Simulation summary

Compound  Space group  System  Method  Result
AlLaO5Ti  C2/c  under biaxial strain of +1.5% in the (001) plane  DFT-PBEsol  theoretical Eg (direct) 3.591 eV
Ge2S3Te  C2  under uniaxial strain of +0.5% in the [010] direction  DFT-HSE06  theoretical band-gap energy 2.64 eV